monoclinic InAg2Au6 [C2/m] by PET-OMAD-S (machine-learned potential) -> bulk modulus K 137 GPa
La2BiTe [R-3m] by MACE-MPA-0 (machine-learned potential) -> bulk modulus K 49 GPa